| Crystal | Space group | System | Method | Remark | Result |
|---|---|---|---|---|---|
| Al2NbO8Ta | Cm, no. 8 | (001) plane strained biaxially by +1.5%, remaining dimensions unchanged | DFT (PBE) | doubtful | hole mass (harmonic mean over directions) 3.123 m_e |
| CrIO | - | two-dimensional (2D) nanosheet | r2SCAN meta-GGA | not the ground state; doubtful | hole mass (harmonic mean over directions) 0.660 m_e |
| GaInP2 | Pmn21, no. 31 | -1% strain applied along the [100] axis | DFT (PBEsol) | - | hole mass (harmonic mean over directions) 0.175 m_e; energy relative to the unstrained cell 0.811 meV/atom; uniaxial stress, positive in tension -1.093 GPa |
| Al2As2InSb | Imm2, no. 44 | - | DFT (PBEsol) | - | hole mass (harmonic mean over directions) 0.114 m_e |
| GeSi15 | Amm2, no. 38 | - | r2SCAN meta-GGA | - | hole mass (harmonic mean over directions) 0.213 m_e |
| O5WZr | Pm, no. 6 | +1% (001) biaxial strain | r2SCAN meta-GGA | - | hole mass (harmonic mean over directions) 2.003 m_e; energy relative to the unstrained cell 2.288 meV/atom; mean in-plane stress, positive in tension 2.992 GPa |
| S6SeZn7 | Imm2, no. 44 | -1% (001) biaxial strain | mBJ | - | hole mass (harmonic mean over directions) 0.603 m_e |
| O6SnSr2Ti | Pmm2, no. 25 | at 7.5 gigapascals | r2SCAN+D3(BJ)-ATM | doubtful | hole mass (harmonic mean over directions) 1.116 m_e |
| W2SSeTe2 | P3m1 | at 2 GPa | r2SCAN+rVV10 | - | hole mass (harmonic mean over directions) 0.828 m_e |
| Al2AsP | P3m1, no. 156 | +2% strain applied along the [0001] axis | DFT-LDA | - | hole mass (harmonic mean over directions) 0.339 m_e; energy relative to the unstrained cell 3.684 meV/atom; uniaxial stress, positive in tension 2.800 GPa |
| GaMgO4Sc | R3m, no. 160 | - | WC | doubtful | hole mass (harmonic mean over directions) 1.473 m_e |
| Mo2S7SeW2 | Pm, no. 6 | -3% strain applied along the [010] axis | PBE+D3(BJ) | - | hole mass (harmonic mean over directions) 0.768 m_e; energy relative to the unstrained cell 12.40 meV/atom; uniaxial stress, positive in tension -7.610 GPa |
| AlB2GaN4 | Cm, no. 8 | (100) plane strained biaxially by -3%, remaining dimensions unchanged | r2SCAN+D3(BJ) | - | hole mass (harmonic mean over directions) 0.743 m_e; energy relative to the unstrained cell 34.35 meV/atom; mean in-plane stress, positive in tension -23.47 GPa |
| AgBr6CsPb2 | P4/mmm, no. 123 | - | PBE+D3 | - | hole mass (harmonic mean over directions) 0.342 m_e |
| Ba6GaN5 | P63/mcm, no. 193 | - | PBEsol+D3 | doubtful: the gap is so narrow that the bands may be inverted | hole mass (harmonic mean over directions) 0.784 m_e |
| BiBr6CuK2 | Fm-3m, no. 225 | at 2 gigapascals | GLLB-SC | - | hole mass (harmonic mean over directions) 0.418 m_e |
| O8Si3Sn | Immm, no. 71 | -2% (001) biaxial strain | DFT (PBEsol) | - | hole mass (harmonic mean over directions) 1.387 m_e |
| NbO6SbTi | P-1, no. 2 | +1% (001) biaxial strain | r2SCAN meta-GGA | - | hole mass (harmonic mean over directions) 1.062 m_e; energy relative to the unstrained cell 1.446 meV/atom; mean in-plane stress, positive in tension 2.167 GPa |
| LiNaSe | F-43m, no. 216 | -2.25% (001) biaxial strain | DFT (PBE) | - | hole mass (harmonic mean over directions) 0.698 m_e; energy relative to the unstrained cell 4.485 meV/atom; mean in-plane stress, positive in tension -1.392 GPa |
| Cd2MgO4Zn | P3m1, no. 156 | - | DFT (PBE) | - | hole mass (harmonic mean over directions) 0.332 m_e; shear modulus (Hill average) 28.17 GPa; Young's modulus (Hill average) 77.33 GPa; elastic constant C11 132.7 GPa; elastic constant C12 76.72 GPa |
| tausonite (O3SrTi) | - | -3% strain applied along the [111] axis | DFT (PBEsol) | - | hole mass (harmonic mean over directions) 1.151 m_e; energy relative to the unstrained cell 9.954 meV/atom; uniaxial stress, positive in tension -8.887 GPa |
| orthorhombic MgN2Si | - | (010) plane strained biaxially by +2%, remaining dimensions unchanged | RPBE | - | hole mass (harmonic mean over directions) 1.465 m_e |
| Ge5Se2SnTe4 | Cm, no. 8 | ε = +2% along [001], all other strain components zero | DFT (PBE) | - | hole mass (harmonic mean over directions) 0.232 m_e; energy relative to the unstrained cell 2.531 meV/atom; uniaxial stress, positive in tension 1.417 GPa |
| HfO3Sr | P63/mmc, no. 194 | at the lattice parameters of SrTiO3 | AM05 | - | hole mass (harmonic mean over directions) 1.732 m_e |